First-principles data

When the reaction SiH3Cl(g) → SiH3* + Cl* (dissociative adsorption; SiH3 goes to the Si rest atom and Cl to the Si adatom) at an adatom and the nearest rest atom (bare Si and bare Si) on clean Si(111)-2×2 with adatoms (1.54 nm² cell) is calculated with r2SCAN+rVV10 (remark: so low a frequency is only rough), the lower bound on the magnitude of the TS imaginary frequency is 86 1/cm.
We ran r2SCAN+rVV10 on the etch step (*O)2SiF2 + CHF3(g) → (*O)SiF3 + *OCHF2 (CHF3 breaking the Si-O back bond) on α-quartz SiO₂(0001) at a coverage of 9.7 F nm⁻² (supercell cross-section 1.44 nm²) (remark: so low a frequency is only rough) and found that its lower bound on the magnitude of the TS imaginary frequency is 141 1/cm.
When the etch step (*Ge)GeF3 + HF(g) + H2O(g) → *GeH + GeF4(g) + H2O(g) (HF breaking the last Ge-Ge back bond, with H2O as the proton's relay; once the site has reacted with 2 HF) on Si₀.₅Ge₀.₅(100)-(2×1) surface, each dimer atom capped by one H (1.22 nm^2 surface supercell) is calculated with r2SCAN+rVV10 (remark: one random arrangement of the alloy), the minimum possible magnitude of the TS imaginary frequency is 1032 1/cm.
When the reaction O-H* + MoCl5 → O-MoCl4* + HCl on β-Si3N4(0001) with 6.0 OH and 6.0 NH per nm² (1.50 nm² cell) is calculated with r2SCAN+rVV10 (remark: the slab has a lower form), the lower bound on ν_imag of the transition state is 781 1/cm and the zero-point correction to the TS energy referenced to the separated reactants is -0.15 eV.